First-principles data

| crystal | space group | system | theory | remark | result | observed |
|---|---|---|---|---|---|---|
| W2MoS4Se2 | - | sheet, +1% biaxial strain in its plane | GFN1-xTB (tight binding) | - | CBM effective mass 0.47 m_0 | - |
| Mg3IrFeO6 | R-3c | - | r2SCAN | - | net magnetic moment μ 0.46 μB per atom | - |
| cinnabar-type HgSe | - | +4.5% biaxial strain in the (10-10) plane | PBEsol | doubtful | d_max from Hg to its first coordination shell 2.568 Å | - |
| HfZrO4 | No. 115 | +2.4% biaxial strain in the (001) plane | HSE06 | - | computed minimum direct energy gap 5.535 eV | - |
| Laves phase RbBi2 | - | - | revPBE+D3(BJ) | doubtful | density of states N(E) averaged over approximately E_F ± 0.2 eV 0.672 states/eV per atom | - |
| Ti6AlSiC4 | P-6m2 | at 2 GPa | PBE | - | a-axis lattice constant 3.066 Å; lattice parameter c 18.10 Å; density ρ 4.398 g cm⁻³; mean nearest-neighbour distance 2.214 Å; d_min(Ti–first shell) 2.072 Å; d_max from Ti to its first coordination shell 2.195 Å | Ti3Si0.5Al0.5C2 (alloy, P63/mmc) at ambient pressure: density 4.35 g/cm³ (polycrystal, 298 K) |
| Pb2Ir2O5 | P4/mmm | - | PBEsol | doubtful | density of states N(E) averaged over approximately E_F ± 0.2 eV 0.603 states/eV per atom | - |
| Pb2HfNbO6 | No. 99 | - | PBEsol | - | density ρ 9.531 g cm⁻³; mean nearest-neighbour distance 2.137 Å; a-axis lattice constant 5.781 Å; lattice parameter c 4.076 Å; minimum distance from Pb to any other atom 2.657 Å | - |
| NiCuAl2 | No. 123 | +3% uniaxial strain along [001], other dimensions held | PET-OMat-S (machine-learned potential) | - | elastic strain energy 5.274 meV atom⁻¹; uniaxial tensile stress (negative in compression) 4.315 GPa | - |
| Ga3PAs2 | No. 31 | - | HSE06 | - | computed E_g 1.85 eV | - |
| SnGe | F222 | - | r2SCAN | - | a-axis lattice constant 3.061 Å; b-axis length 7.704 Å; lattice parameter c 23.60 Å; density ρ 6.850 g cm⁻³; mean nearest-neighbour distance 2.801 Å; minimum distance from Sn to any other atom 2.853 Å | - |
| GaAl5As6 | No. 6 | - | LDA | doubtful: it includes the strain energy of another functional's geometry | E_form -0.47 eV per atom | - |
| beta-Si3N4 | - | +1.5% uniaxial strain along [11-20] | GFN1-xTB (tight binding) | - | elastic strain energy 1.853 meV atom⁻¹; uniaxial tensile stress (negative in compression) 3.522 GPa | - |
| SnSi3Ge4 | No. 25 | +1% biaxial strain in the (001) plane | PET-OMat-S (machine-learned potential) | - | elastic strain energy 1.626 meV atom⁻¹; average in-plane stress (σ_xx + σ_yy)/2 (tensile > 0) 1.089 GPa | - |
| VReS2Te2 | P-6m2 | - | PBE+D3(BJ) | - | net magnetic moment μ 0.14 μB per atom | - |
| GaAlN2 | No. 156 | - | r2SCAN | - | cell volume per atom 10.9 Å³/atom | - |
| YPd3Ge | P4mm | +1% biaxial strain in the (001) plane | PBEsol | - | cell volume per atom 18.0 Å³/atom | - |
| NiAu2InSn | P3m1 | - | PBE | - | cell volume per atom 20.6 Å³/atom | - |
| RhCo | P-6m2 | -2.4% biaxial strain in the (10-10) plane | PBE | - | computed E_g 0.00 eV | - |
| In4PAs3 | Cmm2 | - | PET-OMAD-S+D3(BJ) (machine-learned potential) | - | Θ_D (elastic) 243.6 K | - |
| PbCdS2 | No. 156 | - | mBJ | doubtful | hole conductivity effective mass (directional harmonic mean) 0.927 m_0 | - |
| CdZnTe2 | No. 115 | -1.6% uniaxial strain along [001] | PBEsol | - | CBM effective mass 0.07 m_0 | - |
| MgZn4Te5 | R3m | - | MACE-MPA-0+D3(BJ) (machine-learned potential) | - | E_form -0.46 eV per atom | - |
| Zr2HfO6 | P-3m1 | at 7.5 GPa | AM05 | - | CBM effective mass 0.83 m_0 | - |